Calculated properties

Hf-Ni-Ga-Al compound Hf2Ni4GaAl [P-3m1] by r2SCAN meta-GGA => V_zz at the Hf nucleus -16.1 ×10²¹ V/m², electric field gradient asymmetry η at the hafnium nucleus 0.00, magnitude of e²qQ/h at the Hf site 1309 MHz, highest NQR transition frequency for Hf 280 MHz, V_zz at the Ga nucleus 11.3 ×10²¹ V/m², electric field gradient asymmetry η at the gallium nucleus 0.00
Cs-Pt-Hg compound Cs2PtHg [P-3m1] by r2SCAN meta-GGA => ε″ (interband, 0.5 eV) 20, ε″ (interband, 0.75 eV) 6.5, ε″ (interband, 1 eV) 6.3, ε″ (interband, 1.25 eV) 4.8, ε″ (interband, 1.5 eV) 1.3, ε″ (interband, 2 eV) 3.4
hafnium copper silicide (Hf4CuSi) [P4/mcc] by r2SCAN meta-GGA => density of states at the Fermi energy including spin-orbit interaction 1.06 per eV per atom, E_coh (SOC) 5.86 eV atom⁻¹
yttrium palladium germanide (Y2PdGe2) [C2/m] by r2SCAN meta-GGA => germanium 4p occupation number per atom 3.0, DOS-weighted average of E − E_F over occupied Ge 4p states -2.82 eV
Y2GeSe4 [Fd-3m] by HSE06 hybrid DFT => theoretical energy band gap 1.6 eV
Pr2Cu2O2TeSe [P4mm] by r2SCAN shifted to the HSE06 gap => n_∞ 2.69, high-frequency relative permittivity 7.23, index of refraction at 589 nm 2.93, long-wavelength birefringence 0.097, birefringence value (Δn) at λ = 589 nm 0.158, E_onset (direct absorption, α = 1/μm) 2.57 eV
Mg-Ag-Ga compound Mg3Ag4Ga [Immm] by r2SCAN meta-GGA => real part of the relative permittivity at 633 nm -20, dielectric loss factor ε″ at 633 nm wavelength 17
Ba-Mg-Zn compound Ba6MgZn5 [Cmmm] by r2SCAN meta-GGA => average volume of barium atoms by Bader partitioning 32.3 Å³, average volume of magnesium atoms by Bader partitioning 37.2 Å³, average volume of zinc atoms by Bader partitioning 38.1 Å³
Sr-Pt-Ag compound Sr2PtAg2 [Cmcm] by r2SCAN meta-GGA => platinum 5d occupation number per atom 9.5, DOS-weighted average of E − E_F over occupied Pt 5d states -2.60 eV, silver 4d occupation number per atom 9.9, DOS-weighted average of E − E_F over occupied Ag 4d states -4.87 eV
Y-Bi compound Y2Bi [Pnma] by r2SCAN+rVV10 => plasma frequency 1.41 eV, v_F,rms 2.15 ×10⁵ m/s, interconnect figure of merit ρλ 60.0 ×10⁻¹⁶ Ω m², minimum plasma energy ħω_p 1.24 eV, maximum Drude plasma frequency 1.55 eV, ρ_0λ along the best axis 49.6 ×10⁻¹⁶ Ω m²
Ti5Pt3O [P63/mcm] by r2SCAN meta-GGA => density of states at the Fermi energy including spin-orbit interaction 0.78 per eV per atom, E_coh (SOC) 6.00 eV atom⁻¹
cerium nitride (Ce3N4) [R-3m] by r2SCAN shifted to the HSE06 gap => n(E ⊥ c) at 589 nm 3.82, index of refraction for c-polarized light (589 nm) 3.68